Simulation summary

Calculations on gaseous BiMe2(tBu) with PBE0-D3(BJ) yield a shortest center-to-ligand Bi-C distance of 2.251 angstrom, an upper end of the range of central Bi to ligand C distances of 2.299 angstrom, an intrinsic atomic orbital (IAO) charge of the central Bi atom of 0.67 e and a central-atom Bi charge from Bader charge analysis of 0.91 e.